Calculated properties

formula	system	functional	remark	result
cleavage of the Ti–O bond by H2SO4 in water for the Ti(OH)3-OTi(OH)3 cluster model of TiO2	explicit solvation by 3 extra waters, 1 molar etchant in preassociated form, bond from metal to entering group formed first	r2SCAN-D4/SMD//B3LYP-D4	this method missed its lab check; includes the metal's uptake of water; the metal may hold too few waters; forms with a further bridge, which can be much lower, were left out	Gibbs energy of the reactant complex relative to the separated reactants (25 °C) -21.4 kJ/mol; Gibbs energy of the first transition state relative to the separated reactants (Ti-O forms, 25 °C) 20.3 kJ/mol; Gibbs energy of the intermediate relative to the separated reactants (with the bond whole and a new group other than water on the metal, 25 °C) -32.5 kJ/mol; Gibbs energy of the product complex relative to the separated reactants (25 °C) -7.3 kJ/mol
aqueous cleavage of the Zn-O bond of Zn(OH)(H2O)2-OIn(OH)2(H2O) (a cluster model of an oxide of In, Ga, Zn or Sn, such as IGZO or ITO) by F⁻	3 additional explicit H₂O, etchant at 1 mol L⁻¹, path starting with binding of the new group at the metal center	ωB97M-V/C-PCM//B3LYP-D4	this method missed its lab check; includes the metal's uptake of water; the metal may hold too few waters; forms with a further bridge, which can be much lower, were left out	Gibbs energy of the reactant complex relative to the separated reactants (25 °C) -7.9 kJ/mol; Gibbs energy of the first transition state relative to the separated reactants (Zn-F forms, 25 °C) -0.4 kJ/mol; Gibbs energy of the intermediate relative to the separated reactants (with the bond whole and a new group other than water on the metal, 25 °C) -33.6 kJ/mol; Gibbs energy of the second transition state relative to the separated reactants (Zn-O breaks, 25 °C) 14.2 kJ/mol; Gibbs energy of the product complex relative to the separated reactants (25 °C) -1.6 kJ/mol
cleavage of the Ge–O bond by H3PO4 in water for the Ge(OH)2F-OGe(OH)3 cluster model of GeO2	3 additional explicit H₂O, etchant at 1 mol L⁻¹, associative reaction path	PBE0-D3(BJ)/SMD//B3LYP-D4	this method missed its lab check	Gibbs energy of the reactant complex relative to the separated reactants (25 °C) -7.7 kJ/mol; Gibbs energy of the first transition state relative to the separated reactants (Ge-O forms, 25 °C) 3.4 kJ/mol; Gibbs energy of the first intermediate relative to the separated reactants (adduct, 25 °C) -13.6 kJ/mol; Gibbs energy of the second transition state relative to the separated reactants (H transfer, 25 °C) 8.2 kJ/mol; Gibbs energy of the second intermediate relative to the separated reactants (adduct, 25 °C) 2.5 kJ/mol; Gibbs energy of the third transition state relative to the separated reactants (Ge-O breaks, 25 °C) 27.9 kJ/mol
oxidation of the Si–Ge bond in Si(OSiH3)(GeH3)2-GeH3 (a cluster model of SiGe beneath its native oxide) by HO2⁻ in aqueous solution	3 additional explicit water molecules, 1 M etchant, stepwise oxidation	ωB97M-V/SMD//B3LYP-D4	this method missed its lab check	Gibbs energy of the reactant complex relative to the separated reactants (25 °C) 24.5 kJ/mol; Gibbs energy of the intermediate relative to the separated reactants (adduct, 25 °C) -3.3 kJ/mol; Gibbs energy of the second transition state relative to the separated reactants (Ge-O forms, Si-Ge breaks, O-O breaks and H transfer, 25 °C) 18.3 kJ/mol; Gibbs energy of the product complex relative to the separated reactants (25 °C) -447.8 kJ/mol
Sn–O bond cleavage in Sn(CH3)(OH)2-OSn(OH)2CH3 (tin-oxo photoresist cluster model) by HBr in aqueous solution	explicit solvation by 3 extra waters, 1 molar etchant in preassociated form, bond from metal to entering group formed first	LC-ωPBE-D3(BJ)/SMD//B3LYP-D4	this method missed its lab check; includes the metal's uptake of water; the metal may hold too few waters; forms with a further bridge, which can be much lower, were left out	Gibbs energy of the reactant complex relative to the separated reactants (25 °C) -40.4 kJ/mol; Gibbs energy of the first transition state relative to the separated reactants (Sn-Br forms, 25 °C) -14.8 kJ/mol; Gibbs energy of the intermediate relative to the separated reactants (with the bond whole and a new group other than water on the metal, 25 °C) -59.4 kJ/mol; Gibbs energy of the product complex relative to the separated reactants (25 °C) -39.6 kJ/mol
Ge–Si bond oxidation by aqueous H2O2/NH3 in the GeH2(SiH3)-SiH3 cluster model of SiGe	3 additional explicit water molecules, 1 M preassociated etchant, stepwise oxidation	ωB97M-V/SMD//B3LYP-D4	this method missed its lab check	Gibbs energy of the reactant complex relative to the separated reactants (25 °C) 29.1 kJ/mol; Gibbs energy of the first transition state relative to the separated reactants (Si-O forms, 25 °C) 57.7 kJ/mol; Gibbs energy of the first intermediate relative to the separated reactants (with the bond whole, 25 °C) 49.5 kJ/mol; Gibbs energy of the second transition state relative to the separated reactants (Ge-Si breaks, 25 °C) 77.2 kJ/mol; Gibbs energy of the second intermediate relative to the separated reactants (with the bond broken and nothing in its place, 25 °C) 52.1 kJ/mol; Gibbs energy of the product complex relative to the separated reactants (25 °C) -388.3 kJ/mol
Si-N cleavage reaction in silicon nitride wet etching by aqueous HF2⁻ (model cluster Si(NH2)3-NH2)	3 additional explicit H₂O, etchant at 1 mol L⁻¹, associative reaction path	ωB97M-V/C-PCM//B3LYP-D4	this method missed its lab check	Gibbs energy of the reactant complex relative to the separated reactants (25 °C) 38.9 kJ/mol; Gibbs energy of the first transition state relative to the separated reactants (Si-F forms, 25 °C) 51.1 kJ/mol; Gibbs energy of the first intermediate relative to the separated reactants (adduct, 25 °C) -8.5 kJ/mol; Gibbs energy of the second intermediate relative to the separated reactants (adduct, 25 °C) -8.8 kJ/mol; Gibbs energy of the second transition state relative to the separated reactants (Si-N breaks, 25 °C) 15.6 kJ/mol; Gibbs energy of the product complex relative to the separated reactants (25 °C) -54.8 kJ/mol
cleavage of the Si–O bond by H3PO4 in water for the SiF3-OSiH3 cluster model of SiO2	3 additional explicit H₂O, etchant at 1 mol L⁻¹, associative reaction path	DLPNO-CCSD(T)/CBS//B3LYP-D4 plus ωB97M-V/SMD solvation	this method missed its lab check	Gibbs energy of the reactant complex relative to the separated reactants (25 °C) 34.7 kJ/mol; Gibbs energy of the first intermediate relative to the separated reactants (adduct, 25 °C) 33.8 kJ/mol; Gibbs energy of the second transition state relative to the separated reactants (Si-O forms, 25 °C) 41.9 kJ/mol; Gibbs energy of the second intermediate relative to the separated reactants (adduct, 25 °C) 30.5 kJ/mol; Gibbs energy of the third intermediate relative to the separated reactants (adduct, 25 °C) 36.9 kJ/mol; Gibbs energy of the fourth transition state relative to the separated reactants (Si-O breaks and H transfer, 25 °C) 67.0 kJ/mol
cleavage of the Si-N bond in Si(OH)3-NH2 (a Si3N4 model cluster) by aqueous F⁻	2 additional explicit H₂O, etchant at 1 mol L⁻¹, associative reaction path	r2SCAN-D4/SMD//B3LYP-D4	this method missed its lab check	Gibbs energy of the reactant complex relative to the separated reactants (25 °C) -5.1 kJ/mol; Gibbs energy of the first transition state relative to the separated reactants (Si-F forms, 25 °C) 30.3 kJ/mol; Gibbs energy of the first intermediate relative to the separated reactants (adduct, 25 °C) 13.0 kJ/mol; Gibbs energy of the second transition state relative to the separated reactants (H transfer, 25 °C) 19.2 kJ/mol; Gibbs energy of the second intermediate relative to the separated reactants (adduct, 25 °C) 8.7 kJ/mol; Gibbs energy of the third intermediate relative to the separated reactants (adduct, 25 °C) -2.4 kJ/mol
the aqueous cleavage of the Al-O bond of [Al(OH)3-OSi(OH)3]⁻ (a cluster model of a silicate of Al) by HF2⁻	3 further explicit waters, etchant at 1 mol/L, a path on which the metal first binds the new group	ωB97M-V/C-PCM//B3LYP-D4	this method missed its lab check; continuum solvation is poor at so high a charge; includes the metal's uptake of water; the metal may hold too few waters; forms with a further bridge, which can be much lower, were left out	Gibbs energy of the reactant complex relative to the separated reactants (25 °C) 5.9 kJ/mol; Gibbs energy of the first transition state relative to the separated reactants (Al-F forms, 25 °C) 36.9 kJ/mol; Gibbs energy of the first intermediate relative to the separated reactants (with the bond whole and a new group other than water on the metal, 25 °C) -28.0 kJ/mol; Gibbs energy of the second transition state relative to the separated reactants (Al-F forms, 25 °C) -2.5 kJ/mol; Gibbs energy of the second intermediate relative to the separated reactants (with the bond whole and a new group other than water on the metal, 25 °C) -18.2 kJ/mol; Gibbs energy of the third transition state relative to the separated reactants (Al-O breaks, 25 °C) 15.8 kJ/mol
the aqueous cleavage of the Sn-O bond of Sn(OH)3-OGa(OH)2(H2O) (a cluster model of an oxide of In, Ga, Zn or Sn, such as IGZO or ITO) by H2O2 (keeping its O-O bond)	3 further explicit waters, etchant at 1 mol/L, a path on which the metal first binds the new group	LC-ωPBE-D3(BJ)/SMD//B3LYP-D4	this method missed its lab check; includes the metal's uptake of water; the metal may hold too few waters; forms with a further bridge, which can be much lower, were left out	Gibbs energy of the reactant complex relative to the separated reactants (25 °C) -55.4 kJ/mol; Gibbs energy of the first transition state relative to the separated reactants (Sn-O forms, 25 °C) -4.5 kJ/mol; Gibbs energy of the first intermediate relative to the separated reactants (with the bond whole and a new group other than water on the metal, 25 °C) -17.2 kJ/mol; Gibbs energy of the second transition state relative to the separated reactants (2 H transfers, 25 °C) -13.3 kJ/mol; Gibbs energy of the second intermediate relative to the separated reactants (with the bond whole and a new group other than water on the metal, 25 °C) -57.8 kJ/mol; Gibbs energy of the third transition state relative to the separated reactants (2 H transfers, 25 °C) -9.6 kJ/mol
aqueous-phase Si–N bond breaking by H3PO4 in silicon nitride modeled by the Si(NH2)2F-NHSiH3 cluster	1 further explicit water, etchant at 1 mol/L, associative path	r2SCAN-D4/SMD//B3LYP-D4	this method missed its lab check	Gibbs energy of the reactant complex relative to the separated reactants (25 °C) -2.9 kJ/mol; Gibbs energy of the first transition state relative to the separated reactants (Si-O forms, 25 °C) 2.1 kJ/mol; Gibbs energy of the first intermediate relative to the separated reactants (adduct, 25 °C) -48.1 kJ/mol; Gibbs energy of the second transition state relative to the separated reactants (2 H transfers, 25 °C) -40.7 kJ/mol; Gibbs energy of the second intermediate relative to the separated reactants (adduct, 25 °C) -76.8 kJ/mol; Gibbs energy of the third transition state relative to the separated reactants (Si-O forms, 25 °C) -45.8 kJ/mol
aqueous cleavage of the Si-O bond of Si(OSiH3)2F-OSiH3 (a cluster model of SiO2) by water (helped by NH4⁺)	3 additional explicit H₂O, etchant at 1 mol L⁻¹, associative reaction path	ωB97M-V/SMD//B3LYP-D4	this method missed its lab check	Gibbs energy of the reactant complex relative to the separated reactants (25 °C) 35.8 kJ/mol; Gibbs energy of the first transition state relative to the separated reactants (Si-O forms, 25 °C) 54.0 kJ/mol; Gibbs energy of the first intermediate relative to the separated reactants (adduct, 25 °C) 45.1 kJ/mol; Gibbs energy of the second intermediate relative to the separated reactants (adduct, 25 °C) 66.3 kJ/mol; Gibbs energy of the third intermediate relative to the separated reactants (adduct, 25 °C) 64.6 kJ/mol; Gibbs energy of the product complex relative to the separated reactants (25 °C) 36.8 kJ/mol
aqueous cleavage of the Si-H bond of Si(OH)-H on an edge of a ten-atom cage cut from silicon and capped with H, as on a (100) face (a cluster model of silicon) by HF	3 additional explicit H₂O, etchant at 1 mol L⁻¹, associative reaction path	PBE0-D3(BJ)/SMD//B3LYP-D4	this method missed its lab check	Gibbs energy of the reactant complex relative to the separated reactants (25 °C) 10.6 kJ/mol; Gibbs energy of the first transition state relative to the separated reactants (Si-F forms and 2 H transfers, 25 °C) 51.9 kJ/mol; Gibbs energy of the intermediate relative to the separated reactants (adduct, 25 °C) 51.4 kJ/mol; Gibbs energy of the second transition state relative to the separated reactants (Si-H breaks and H transfer, 25 °C) 60.4 kJ/mol; Gibbs energy of the product complex relative to the separated reactants (25 °C) -62.7 kJ/mol
hydrolytic Si–N scission mediated by aqueous NH3 in a Si(NH2)2F-NHSiH3 cluster representing silicon nitride	3 additional explicit H₂O, etchant at 1 mol L⁻¹, associative reaction path	ωB97M-V/SMD//B3LYP-D4	this method missed its lab check	Gibbs energy of the reactant complex relative to the separated reactants (25 °C) 27.3 kJ/mol; Gibbs energy of the first transition state relative to the separated reactants (Si-O forms and H transfer, 25 °C) 48.6 kJ/mol; Gibbs energy of the first intermediate relative to the separated reactants (adduct, 25 °C) 25.2 kJ/mol; Gibbs energy of the second intermediate relative to the separated reactants (adduct, 25 °C) -18.5 kJ/mol; Gibbs energy of the third intermediate relative to the separated reactants (adduct, 25 °C) 3.4 kJ/mol; Gibbs energy of the fourth transition state relative to the separated reactants (H transfer, 25 °C) 33.2 kJ/mol
the aqueous cleavage of the Si-O bond of SiF3-OH by acid hydrolysis with H3O⁺	3 further explicit waters, etchant at 1 mol/L, associative path	r2SCAN-D4/SMD//B3LYP-D4	this method missed its lab check; probably too high, as the hydronium must stay beside the bond	Gibbs energy of the reactant complex relative to the separated reactants (25 °C) 26.3 kJ/mol; Gibbs energy of the first transition state relative to the separated reactants (Si-O forms, 25 °C) 48.9 kJ/mol; Gibbs energy of the first intermediate relative to the separated reactants (adduct, 25 °C) 43.6 kJ/mol; Gibbs energy of the second transition state relative to the separated reactants (2 H transfers, 25 °C) 60.7 kJ/mol; Gibbs energy of the second intermediate relative to the separated reactants (adduct, 25 °C) 43.0 kJ/mol; Gibbs energy of the third transition state relative to the separated reactants (Si-O breaks, 25 °C) 50.2 kJ/mol